compound	system	method	remark	initial-state Zn 1s binding-energy shift (relative to its element's mean in the defect-free film) [eV]	initial-state Zn 1s binding-energy shift (relative to the same atom without the defect) [eV]
amorphous InGaZnO₄ generated with a cooling rate of 270 K/ps	Zn atom (neighbours O at 1.93, 1.95, 2.11 and 2.16 Å; nearest metal Ga at 2.98 Å; 3.5 Å from the defect) at an O vacancy (charge +2; the missing O was bonded to 1 In and 2 Ga; nearest metals Ga at 2.0 Å, In at 2.1 Å, In at 2.8 Å, Ga at 3.0 Å and Ga at 3.1 Å)	r2SCAN meta-GGA	not checked against measurements; a learned potential made the glass; without the cell's charged background, about 0.2 eV higher per unit of positive charge; with the core hole its sign may differ	1.01	0.44
amorphous Ga-Zn oxide (Ga:Zn = 1:2)	Zn atom (bonded to 4 O; 3.08 Å from the defect) at interstitial H (charge -1; as H on metal; nearest metals Zn at 1.7 Å, Ga at 1.7 Å, Ga at 2.7 Å, Zn at 2.8 Å and Zn at 3.1 Å)	r2SCAN meta-GGA	not checked against measurements; a learned potential made the glass; usually not the lowest form at this charge; without the cell's charged background, about 0.2 eV higher per unit of positive charge; with the core hole its sign may differ	0.00	0.11
amorphous indium-zinc oxide (1:5 In:Zn)	Zn atom (bonded to 3 O and 1 H; to 4 O without the defect; 1.78 Å from the defect) at an O vacancy holding one H (charge +1; as H on metal; the missing O was bonded to 4 Zn; nearest metals Zn at 1.9 Å, Zn at 2.0 Å, Zn at 2.0 Å, Zn at 2.6 Å and In at 3.0 Å)	r2SCAN meta-GGA	not checked against measurements; a learned potential made the glass; without the cell's charged background, about 0.2 eV higher per unit of positive charge; with the core hole its sign may differ	0.77	0.72
amorphous In-Ga-Zn oxide (In:Ga:Zn = 2:1:3)	Zn atom (bonded to 4 O; 3.61 Å from the defect) at interstitial H (charge -1; as H on metal; nearest metals Zn at 1.7 Å, Zn at 1.9 Å, Zn at 2.5 Å, Zn at 2.8 Å and Zn at 3.1 Å)	r2SCAN meta-GGA	not checked against measurements; a learned potential made the glass; usually not the lowest form at this charge; includes a lasting rearrangement of the glass; without the cell's charged background, about 0.2 eV higher per unit of positive charge; with the core hole its sign may differ	-0.12	0.18
amorphous In-Ga-Zn-O (In:Ga:Zn = 1:1:2)	Zn atom (bonded to 4 O; 3.92 Å from the defect) at an O vacancy (charge +2; the missing O was bonded to 1 In, 1 Ga and 1 Zn; nearest metals In at 2.2 Å, Ga at 2.3 Å, Zn at 2.4 Å, Zn at 3.2 Å and Zn at 3.3 Å)	r2SCAN meta-GGA	not checked against measurements; a learned potential made the glass; without the cell's charged background, about 0.2 eV higher per unit of positive charge; with the core hole its sign may differ	-0.02	0.02
amorphous In-Zn oxide (In:Zn = 1:1)	Zn atom (bonded to 4 O; 2.08 Å from the defect) at an O vacancy (charge 0; the missing O was bonded to 2 In and 2 Zn; nearest metals In at 1.7 Å, In at 2.0 Å, Zn at 2.1 Å, Zn at 2.5 Å and In at 3.6 Å)	r2SCAN meta-GGA	not checked against measurements; a learned potential made the glass; with the core hole its sign may differ	0.73	0.70
amorphous In-Zn oxide (In:Zn = 2:1)	Zn atom (bonded to 4 O; 2.67 Å from the defect) at an O vacancy holding one H (charge +1; as H on metal; the missing O was bonded to 3 In and 1 Zn; nearest metals In at 2.1 Å, In at 2.2 Å, In at 2.5 Å, Zn at 2.7 Å and In at 3.6 Å)	r2SCAN meta-GGA	not checked against measurements; a learned potential made the glass; includes a lasting rearrangement of the glass; without the cell's charged background, about 0.2 eV higher per unit of positive charge; with the core hole its sign may differ	0.40	0.15
amorphous indium-zinc oxide (1:2 In:Zn)	Zn atom (bonded to 4 O; 3.81 Å from the defect) at an O vacancy (charge 0; the missing O was bonded to 4 Zn; nearest metals Zn at 1.4 Å, Zn at 1.6 Å, Zn at 1.7 Å, Zn at 2.3 Å and Zn at 3.1 Å)	r2SCAN meta-GGA	not checked against measurements; a learned potential made the glass; with the core hole its sign may differ	0.03	0.00
amorphous In-Ga-Zn-O (In:Ga:Zn = 1:4:1)	Zn atom (bonded to 4 O; 3.50 Å from the defect) at an O vacancy holding one H (charge -1; as H on metal; the missing O was bonded to 1 In and 2 Ga; nearest metals In at 1.8 Å, Ga at 1.8 Å, Ga at 2.4 Å, Ga at 3.2 Å and Ga at 3.3 Å)	r2SCAN meta-GGA	not checked against measurements; a learned potential made the glass; metals trap two of the electrons, and in HSE06 such forms are almost never as stable as charge +1; without the cell's charged background, about 0.2 eV higher per unit of positive charge; with the core hole its sign may differ	0.09	-0.09
amorphous In-Ga-Zn-O (In:Ga:Zn = 1:1:4)	Zn atom (bonded to 4 O; 4.00 Å from the defect) at an O vacancy (charge 0; the missing O was bonded to 1 Ga and 2 Zn; nearest metals Ga at 1.5 Å, Zn at 1.7 Å, Zn at 2.2 Å, Zn at 3.1 Å and Zn at 3.2 Å)	r2SCAN meta-GGA	not checked against measurements; a learned potential made the glass; with the core hole its sign may differ	-0.06	-0.07
amorphous indium-zinc oxide (1:3 In:Zn)	Zn atom (bonded to 4 O; 2.73 Å from the defect) at an O vacancy holding two H (charge 0; as two H on metals; the missing O was bonded to 4 Zn; nearest metals Zn at 1.7 Å, Zn at 2.0 Å, Zn at 2.5 Å, Zn at 3.1 Å and Zn at 3.4 Å)	r2SCAN meta-GGA	not checked against measurements; a learned potential made the glass; includes a lasting rearrangement of the glass; with the core hole its sign may differ	-0.21	-0.15
amorphous In-Ga-Zn oxide (In:Ga:Zn = 4:2:3)	Zn atom (bonded to 5 O; 2.59 Å from the defect) at an O vacancy with one H 3.5 Å away (charge -1; as H on metal; the missing O was bonded to 3 In and 1 Zn; the metals nearest to the vacant site are In at 1.9 Å, In at 2.2 Å, In at 2.2 Å, In at 2.4 Å and Zn at 2.9 Å)	r2SCAN meta-GGA	not checked against measurements; a learned potential made the glass; it may ionize in a larger cell; metals trap two of the electrons, and in HSE06 such forms are almost never as stable as charge +1; without the cell's charged background, about 0.2 eV higher per unit of positive charge; with the core hole its sign may differ	-0.36	-0.06